At the PBE0 level, BaSrMgP2 (Cmc21) shows a lowest ω_opt(Γ) (< 0 if imaginary) of 65.07 1/cm.
At the r2SCAN level, Ag2ZnGeSeTe3 (Cm) (same cell size and shape as Ag2CdGeSeTe3) shows a lowest ω_opt(Γ) (< 0 if imaginary) of 37.14 1/cm.
According to r2SCAN, beta-TeO3 (at a pressure of 4 GPa) has a lowest ω_opt(Γ) (< 0 if imaginary) of 231.5 1/cm, a lattice thermal conductivity at room temperature, averaged over x, y and z of 69.67 W/m-K, a phonon thermal conductivity perpendicular to the c-axis at room temperature of 59.04 W/m-K, a lattice contribution to the c-axis thermal conductivity at room temperature of 90.92 W/m-K and an average lattice thermal conductivity of the isotopically pure crystal at room temperature of 72.56 W/m-K.
At the r2SCAN level, Zn6Se5O (Pm) shows a lowest ω_opt(Γ) (< 0 if imaginary) of -80.21 1/cm.
According to SOGGA, RuCu3Al4 (P4/mmm) has a lowest ω_opt(Γ) (< 0 if imaginary) of 102.4 1/cm.
At the vdW-DF3-opt2 level, HfNbF6 (Fm-3m) (remark: doubtful: a missing or small moment may come from starting with too little spin, or none) shows a lowest ω_opt(Γ) (< 0 if imaginary) of 63.36 1/cm.
At the r2SCAN level, Cu2CdSnTe4 (I-42m) (uniaxial [100] strain of +2.25%, laterally clamped) shows a lowest ω_opt(Γ) (< 0 if imaginary) of 45.75 1/cm.
According to PBEsol, AgIO3 (R3m) has a lowest ω_opt(Γ) (< 0 if imaginary) of -68.77 1/cm, a ⟨ε∞⟩ of 4.938, a long-wavelength refractive index n∞ averaged over polarisation directions of 2.222 and a birefringence Δn (ne − no) of -0.204.
According to r2SCAN, Nb2FePtSn2 (I-42d) (+3% biaxial strain in the (100) plane, other dimensions held) has a lowest ω_opt(Γ) (< 0 if imaginary) of 82.45 1/cm.
At the HSE06 level, δ-AuSn (P63/mmc) (+3% uniaxial strain along [1-100], other dimensions held) shows a lowest ω_opt(Γ) (< 0 if imaginary) of 45.62 1/cm.
According to HSE06+D3, SeS (P1) (-1.5% biaxial strain parallel to (010)) has a lowest ω_opt(Γ) (< 0 if imaginary) of 49.24 1/cm.
According to PBEsol, ordered InAs0.8Sb0.2 (I-4m2) (uniaxial strain ∥ [001]: +1.6%) has a lowest ω_opt(Γ) (< 0 if imaginary) of 34.83 1/cm.
According to SevenNet-0 (machine-learned potential), ordered InGa0.5Al0.5Sb0.5As2.5 (Cm) (uniaxial [001] strain of +4.5%, laterally clamped) has a lowest ω_opt(Γ) (< 0 if imaginary) of 34.69 1/cm.
According to r2SCAN, ordered Cd0.25Hg0.25Zn0.5Se (Cm) has a lowest ω_opt(Γ) (< 0 if imaginary) of 23.49 1/cm.
At the MACE-MPA-0 (machine-learned potential) level, CdY2Ag (P4/mmm) (-1.2% biaxial strain parallel to (001)) shows a lowest ω_opt(Γ) (< 0 if imaginary) of 79.30 1/cm.
At the r2SCAN level, ordered AuGe0.5Si0.5S2 (Fmm2) shows a lowest ω_opt(Γ) (< 0 if imaginary) of -27.98 1/cm.